With DD-PBE0 on HSE06 geometries, we obtain for a nearest-neighbor La_{Al}–Cu_{i} pair in α-Al2O3 (charge +3, spin 1, about C1 symmetry) a net spin on all the Al atoms of -0.01 electrons, a net spin on all the Cu atoms of 1.04 electrons, a net spin on all the La atoms of 0.00 electrons and a net spin on all the O atoms of 0.97 electrons.
Calculations on Si on Al's site next to a vacancy of Al in wurtzite AlN (space group P63mc) (charge +1, spin 3/2, about C1 symmetry) with HSE06 hybrid DFT (remark: the ground state is unsure) yield a net spin on all the Al atoms of 0.02 electrons, a net spin on all the N atoms of 2.98 electrons and a net spin on all the Si atoms of 0.00 electrons.
With HSE06 hybrid DFT, we obtain for a nearest-neighbor Al_{Hf}–H_{i} pair in polar orthorhombic HfO2 (space group Pca21, No. 29) (charge -1, spin 1/2, about C1 symmetry) (remark: this charge is never the stable one; the electron may be partly the host's own) a net spin on all the Al atoms of 0.00 electrons, a net spin on all the H atoms of 0.01 electrons, a net spin on all the Hf atoms of 0.63 electrons and a net spin on all the O atoms of 0.36 electrons.
With PBEsol on HSE06 geometries, we obtain for a nearest-neighbor Al_{Si}–Cl_{C} pair in 4H-SiC (4H polytype, charge -1, spin 1/2, on the hexagonal site of C and the quasi-cubic site of Si, about C1 symmetry) a net spin on all the Al atoms of 0.00 electrons, a net spin on all the C atoms of 0.31 electrons, a net spin on all the Cl atoms of 0.02 electrons and a net spin on all the Si atoms of 0.67 electrons.